DFT results

## ordered Sn$_{0.5}$Ge$_{0.5}$O$_{2}$ (No. 13)
DFT (PBEsol) results
lowest optical phonon at the zone centre (negative if imaginary): 146.5 cm⁻¹
mean lattice thermal conductivity at 300 K: 18.60 W/(m K)
mean lattice thermal conductivity at 300 K with a single isotope of each element: 19.13 W/(m K)